Computed values

Formula & Space group & Theory & Bandgap calculated with spin–orbit coupling (SOC) [eV] & Energy above the lowest-energy combination of other phases [meV/atom] \\
\hline
HfGeO$_4$ & I4$_1$/amd & DFT-HSE06 & 6.29 & 10 \\